Formula	Space group	Theory	Remark	Cell volume per atom [Å³ per atom]
CsMg₂Hg₂As₃	Pmmm	SG4	-	26
Ti2Ge	P-62m	SevenNet-l3i5 (machine-learned potential)	-	16
VNi₂Ru₂Si₃	P4̄m2	DFT-PBEsol	-	12
Fe3Ga2Si4	Cmcm	DFT-PBEsol	-	12
Zr₂C (dizirconium carbide)	R3̄m	PET-OMAD-S (machine-learned potential)	-	17
Sc2RhGa3	P63/mmc	r2SCAN+rVV10	-	16
PbSnTeS	Pmmm	DFT-r2SCAN	-	30
Co₃NiB₄	Cm	DFT-r2SCAN	-	8
CaIrZn₂	Cmcm	HSEsol+SOC	-	19
Ca₂V₂O₇ (calcium pyrovanadate)	C2/m	DFT-r2SCAN	-	15
Ti₄TaAl₅	P4/mmm	EAM (force field)	doubtful: it relaxed to a cell whose proportions differ from the given one's by over 8%	17
TiAgAl₅	Cm	DFT-r2SCAN	-	16